First-principles data

Crystal	Space group	Theory	Largest single-site spin moment (m_max) [Bohr magnetons]	lab value
VF4	P21/c, no. 14	r2SCAN	0.831	-
MnS2	P-3m1, no. 164	r2SCAN+rVV10	3.111	MnS2 (Pa-3): ordered moment = 5 μB (for Mn, 4.2 K)